Simulation summary

HISS gives oxygen vacancy in 5:1:6 amorphous In-Ga-Zn oxide (In:Ga:Zn cation ratio) (Fermi level at the conduction band minimum (CBM), statistics over 26 possible electron trap sites) (remark: a learned potential made the glass; not checked against measurements) a share of sites whose stable charge is 0 of 65 % and a share of sites whose stable charge is +2 of 35 %.